First-principles data

Within r2SCAN, an In atom (with a share of the trapped electrons; neighbours O at 2.09, 2.10 and 2.15 Å; nearest metal In at 2.68 Å; 1.49 Å from the defect) at an O vacancy (charge 0; the missing O was bonded to 3 In and 1 Ga; nearest metals In at 1.5 Å, In at 2.1 Å, In at 2.4 Å, Ga at 2.8 Å and In at 3.7 Å) in a-InGaZnO₄ (cooling rate 270 K/ps) (remark: not checked against measurements; a learned potential made the glass; with the core hole its sign may differ) is found to have an initial-state In 1s binding energy relative to the average for indium in the defect-free film of 0.68 eV and a defect-induced initial-state shift in the In 1s binding energy of the same atom of 0.20 eV.
a free-standing (001) film of 6 cation layers cut from antipolar orthorhombic (Pbca) ZrO2 (indexed on a 10.1 × 5.3 × 5.1 Å cell, at +1.5% biaxial strain, bare) was studied in one-shot HSE06 on r²SCAN+rVV10 orbitals and geometries (remark: not checked against measurements; the k-mesh can miss a band edge), where its bulk-referenced electron affinity (average of the two surfaces) equals 3.55 eV.
Within harmonic transition-state theory on rev-vdW-DF2, MoO₂Cl₂* dissociation to MoOCl₂* + O* on H/Mo(321) with 10.8 H atoms/nm² (simulation cell of 1.11 nm² in the surface plane) (remark: this method missed its lab check on clean surfaces' barriers; a pose with a barely broken bond is lower; an adsorbed state may be short-lived; it may split as it lands; the layer rearranges into a higher form than its reference, and a lower one may exist; may be too fast, as any rise to the separated fragments isn't counted) is found to have a log₁₀ of the forward rate constant kf (s⁻¹) at 200 °C of 8.4, a log₁₀ of the forward rate constant kf (s⁻¹) at 300 °C of 9.3 and a log₁₀ of the forward rate constant kf (s⁻¹) at 400 °C of 9.9.
Within rev-vdW-DF2, Si-terminated IrSi(011) bearing a CH₃O adlayer (axes b < a < c) (simulation cell of 1.57 nm² in the surface plane) is found to have an eΦ at an adsorbate coverage of 0.6 per nm² of 4.85 eV, a mean net charge per adsorbate from Bader analysis, coverage 0.6 per nm² of -0.79 e, an eΦ at an adsorbate coverage of 2.5 per nm² of 4.64 eV, a mean net charge per adsorbate from Bader analysis, coverage 2.5 per nm² of -0.79 e, an eΦ at an adsorbate coverage of 3.8 per nm² of 4.54 eV and a mean net charge per adsorbate from Bader analysis, coverage 3.8 per nm² of -0.79 e.
Within r²SCAN+rVV10, Cl₂ adsorbate on a dried a-SiO₂ slab with strained, exposed Si and 1.4 free OH groups/nm² (non-dissociative adsorption, θ = 0.69 nm⁻²) (remark: this method missed its lab check; one small patch, and a learned potential made the glass; the surface is metastable, as it has a lower form) is found to have an E_slab+ads − E_slab − E_ads,free of -0.41 eV.
The initial uptake of MoCl5 after the inhibitor butanoic acid (100 Pa; a layer with a one-molecule gap in each cell wherever it stays) on bare W(110) versus amorphous Si₃N₄ with surface densities of 4.3 nm⁻² NH₂ and 4.3 nm⁻² NH (under 10 Pa of precursor) was studied in transition-state theory on optB88-vdW//r²SCAN+rVV10 (no better than guessing on published processes) (remark: r2SCAN+rVV10 missed its lab check on sticking probabilities; first steps on ideal surfaces, not a film's selectivity; one patch of a glass that a learned potential made; the slab has a lower form; this approach missed its lab check on selectivity; uptake on Si3N4 is rough; uptake on W(110) is rough), where its log10(R_W(110)/R_Si₃N₄) for uptake at 250 °C equals 8.9.
monoclinic (P21/c) HfO2 with Ba on 3.12% of the cation sites and Nb on 6.25% of the cation sites (stress-free, one quasi-random Hf29Nb2BaO64 cell) was studied in r²SCAN+rVV10, where its ECN(O) equals 3.3 and its average length of bonds to O equals 2.123 Å.
Within transition-state theory on ωB97M-V//r²SCAN+rVV10 with a CCSD(T) cluster correction, the reaction N-H* + Si2H6 → N-SiH3* + SiH4 (first ligand exchange) on β-Si3N4(0001) with 6.0 NH2 and 6.0 NH per nm² (1.50 nm² cell) (remark: r2SCAN+rVV10 missed its lab check on barriers) is found to have a lg(k/s⁻¹), adsorbed state → TS, at 300 °C of -0.2 and a lg(k/s⁻¹), adsorbed state → TS, at 400 °C of 1.6.
Within harmonic transition-state theory on optB88-vdW//rev-vdW-DF2, the reaction Si3H8* → SiH3SiH2* + SiH3* on Si-terminated tetragonal MoSi2(112) precovered with 16.9 Si per nm² (simulation cell of 1.24 nm² in the surface plane) (remark: the same calculation in rev-vdW-DF2 missed its lab check on clean surfaces' barriers; the layer has a lower arrangement that the search missed; the surface itself rearranges; counts from the reactant's rearranged layer) is found to have a log10 of the fraction of gas-phase collisions with the surface that lead to reaction at 300 °C of -5.4.
the reaction Rh(acac)(cod)* → Rh(cyclo[CH2CH2CHCHCH2CHCHCH])(acac)* + H* on Rh(111) precovered with 5.7 NH per nm² (1.57 nm² cell, acac: acetylacetonate, cod: 1,5-cyclooctadiene) was studied in optB88-vdW//rev-vdW-DF2 (remark: the same calculation in rev-vdW-DF2 missed its lab check on clean surfaces' barriers; it binds differently on the clean surface), where its transition-state energy relative to that on the clean surface, both referenced to the gas phase equals 2.20 eV.
Ni₅Sc₉Ge₈ [Immm] (crystal structure from r²SCAN, cell edges a, b, c in order of increasing length) was studied in LAK, where its Fermi velocity averaged over the Fermi surface equals 3.08 ×10⁵ m/s.
Within transition-state theory on rev-vdW-DF2//r²SCAN+rVV10, the reaction OH* + CF3COOH → O2CCF3* + H2O on a-Al₂O₃ (7.2 OH/nm²) (at a gas pressure of 10 Pa, in a 1.11 nm² simulation cell) (remark: this method missed its lab check on sticking probabilities; no saddle was found; one patch of a glass that a learned potential made; the slab has a lower form; with estimated vibrations) is found to have a log10 of the net rate per site in s⁻¹ at 150 °C, ignoring competing reactions of 0.5, a log10 of the net rate per site in s⁻¹ at 250 °C, ignoring competing reactions of 0.8, a log10 of the net rate per site in s⁻¹ at 350 °C, ignoring competing reactions of 0.9 and a log10 of the net rate per site in s⁻¹ at 450 °C, ignoring competing reactions of 1.0.
the aqueous cleavage of the Si-F bond of Si(OSiH3)(OH)2-F (a cluster model of fluorinated SiO2) by acid hydrolysis with H3O⁺ (1 M etchant, 3 more waters treated explicitly, associative channel) was studied in PBE0-D3(BJ)/SMD//B3LYP-D4 (remark: this method missed its lab check; probably too high, as the hydronium must stay beside the bond), where its Gibbs free energy of the product complex relative to the separated reactants at 25 °C equals 54.8 kJ/mol.
Ge [Fd-3m] (under a constant hydrostatic pressure of 8 GPa, in tension along [111], other stresses relaxed, stress and strain counted from the hydrostatic state) was studied in r2SCAN (remark: not checked against measurements), where its ideal tensile strength σ_ideal at the first Cauchy stress maximum equals 21.5 GPa and its engineering tensile strain at peak stress equals 20 %.
Within r²SCAN-D4/SMD//B3LYP-D4, the wet-etch step in which aqueous F⁻ breaks the Si-O bond of the SiO₂ cluster model Si(OH)F₂-OSiH₃ (1 M etchant, 3 more waters treated explicitly, associative channel) (remark: this method missed its lab check) is found to have a G(reactant complex) − G(separated reactants) at 25 °C of 3.0 kJ/mol, a free energy of intermediate 1 (adduct) at 25 °C with respect to the separated reactants of -17.4 kJ/mol, a Gibbs free energy of TS2 (Si–O bond formation) relative to the separated reactants at 25 °C of 10.3 kJ/mol, a Gibbs energy ΔG of the 2nd intermediate (addition complex) relative to the infinitely separated reactants at 25 °C of 9.0 kJ/mol, a Gibbs free energy of TS3 (2 H transfers) relative to the separated reactants at 25 °C of 40.5 kJ/mol and a Gibbs energy ΔG at 25 °C of the third intermediate (an adduct) referenced to infinitely separated reactants of 30.3 kJ/mol.
tantalum trialuminide [I4/mmm] (stoichiometric composition, Strukturbericht D0_22) was studied in PBEsol + transition-state theory with r²SCAN vibrations (remark: the same calculation in r2SCAN missed its lab check on diffusion in compounds; a lower path may exist), where its Ea(Al, ∥ c, 300 °C) for net transport, non-tracer equals 2.86 eV, its log10 of the mass-transport (non-tracer) diffusion coefficient of Al along the c axis in cm²/s at 100 °C equals -39.7, its log10 of the mass-transport (non-tracer) diffusion coefficient of Al along the c axis in cm²/s at 300 °C equals -26.2 and its log10 of the mass-transport (non-tracer) diffusion coefficient of Al along the c axis in cm²/s at 400 °C equals -22.5.
Within r2SCAN, an O atom (bonded to 1 In and 3 Zn; 3.26 Å from the defect) at an O vacancy holding one H (charge -1; as H on metal; the missing O was bonded to 1 In and 3 Zn; nearest metals Zn at 1.5 Å, Zn at 1.8 Å, In at 2.0 Å, Zn at 2.5 Å and Zn at 3.1 Å) in amorphous In-Zn oxide (In:Zn = 1:3) (remark: such values missed their lab check; a learned potential made the glass; it may ionize in a larger cell; metals trap two of the electrons, and in HSE06 such forms are almost never as stable as charge +1; the sign means little, as η is near 1) is found to have a ¹⁷O quadrupole coupling constant (C_Q) of 3.11 MHz and an electric-field-gradient (EFG) asymmetry η of 0.92.
A surface Hf atom (bonded to 4 F and 4 O; 2.2 Å below the adsorbate-free surface's top heavy atom; one of 2 alike) beside reacted HfI4 (split into HfI3 (on F) and I (on Hf)) on fluorinated m-HfO₂(1̄11) at a coverage of 18.3 F atoms nm⁻² (surface coverage 0.76 nm⁻²) was studied in PBEsol ΔSCF on r²SCAN+rVV10 geometries (remark: its lab check passed, but had no case like this; the surface is metastable, as it has a lower form; other products may be lower; less sure, as electrons probably drifted into a level that the hole pulls down; less sure for a transition metal in a compound), where its Hf 4f7/2 binding energy shift relative to the substrate peak equals 1.07 eV.
Within ωB97M-V/SMD//B3LYP-D4, the transformation of HCl plus In(OH)₂(AsH₂)(H₂O) into AsH₃ plus InCl(OH)₂(H₂O) under aqueous conditions (undissociated species, c = 1 mol/L, pure H2O as implicit solvent only) (remark: checked against only a few measurements) is found to have a ΔG_rxn at 25 °C of -49.6 kJ/mol and an Eel(products) − Eel(reactants) of -44.4 kJ/mol.
Within unimolecular rate theory on PBE0-D3(BJ), gaseous MeCpH (10 Pa in 100 Pa of N2, MeCpH: 1-methylcyclopentadiene) (remark: the same calculation in ωB97M-V missed its lab check on main-group rates; faster routes may be missing) is found to have a log10 of the upper-bound overall first-order rate of one-step unimolecular decomposition in s⁻¹ at 100 °C of -28.1, a log10 of the upper-bound overall first-order rate of one-step unimolecular decomposition in s⁻¹ at 200 °C of -18.5, a log10 of the upper-bound overall first-order rate of one-step unimolecular decomposition in s⁻¹ at 300 °C of -12.3, a log10 of the upper-bound overall first-order rate of one-step unimolecular decomposition in s⁻¹ at 400 °C of -7.9 and a temperature giving an upper bound of 0.01 s⁻¹ on the total first-order rate constant for one-step unimolecular decomposition of 605 °C.
Within HSE06 on r²SCAN geometries, Ge-doped 4H-SiC (P6₃mc, 3.0×10²¹ cm⁻³, 6.25% of Si sites substituted) (ordered neutral h-site dopants, 4 C neighbors, undoped-host lattice (r2SCAN), site sym. 3m, w/o SOC) (remark: not checked against measurements) is found to have a calculated Eg (undoped host) of 3.137 eV.
Within PBEsol ΔSCF on r²SCAN+rVV10 geometries, a C atom (in C10H9Ru; bonded to H, 2 C and Ru, and to Ru of the surface) of the adsorbed product of the step RuCp2 → C10H9Ru* + H* (RuCp2 dissociates at a C-H bond of a ring) on Ru(0001) with one hcp-bound O atom per four top-layer Ru atoms (2×2 periodicity) (surface coverage 0.99 nm⁻²) (remark: its lab check passed, but had no case like this; the product may have lower forms) is found to have a C 1s binding energy (referenced to the Fermi level, calibrated to one measured line) of 284.47 eV.
an extra F atom on the surface of free-standing pentagonal monolayer PdS₂ was studied in r²SCAN+rVV10 (remark: not checked against measurements), where its formation energy of the neutral defect relative to gas-phase F₂ equals -1.11 eV.
the polar Pca2₁ phase of Hf₀.₅Zr₀.₅O₂ with 3.12 cat.% Mg and compensating vacancies on 1.56% of O sites (epitaxial constraint: polar phase (001), biaxial strain -1%, orientation of lowest energy for this phase, 1 SQS, Zr₁₆Hf₁₅MgO₆₃) was studied in r²SCAN+rVV10, where its mean qB(Mg) equals 1.77 e, its mean qB(Hf) equals 2.73 e, its mean qB(Zr) equals 2.69 e and its mean qB(O) equals -1.36 e.